DFT results

Formula	Functional	Remark	Adsorption Gibbs free energy ΔG_ads(T, p) at T = 200 °C and p = 10 Pa, harmonic approximation [eV]	Adsorption Gibbs free energy ΔG_ads(T, p) at T = 300 °C and p = 10 Pa, harmonic approximation [eV]	Adsorption Gibbs free energy ΔG_ads(T, p) at T = 400 °C and p = 10 Pa, harmonic approximation [eV]
CH₃C(CH₂)CH₃* on Al/Cu-terminated η2-CuAl(001), Miller indices in the b < c < a setting	rev-vdW-DF2	this method missed its lab check on binding energies	0.18	0.45	0.73
adsorbed Al(CH₃)Cl₂ on Rh(100)	r²SCAN+rVV10//rev-vdW-DF2	the same calculation in rev-vdW-DF2 missed its lab check on binding energies; some starts fell apart, so it may be short-lived	-1.42	-1.16	-0.90